First-principles data

[DFT-HSE06] m-HfO₂, Cu_Hf, charge 0, spin 1/2, about C1 symmetry, nucleus: Hf with 7 O at 2.04 to 2.25 Å, 3.49 Å from the atom with the most spin (remark: hardly checked against measurements for such a metal; a lower, rearranged state exists; the isotropic part lacks core polarization): ¹⁷⁷Hf A-tensor eigenvalue of smallest magnitude = -4.92 MHz, intermediate-magnitude principal value of the ¹⁷⁷Hf hyperfine tensor = -5.83 MHz, principal component of A(¹⁷⁷Hf) with the largest absolute value = -6.10 MHz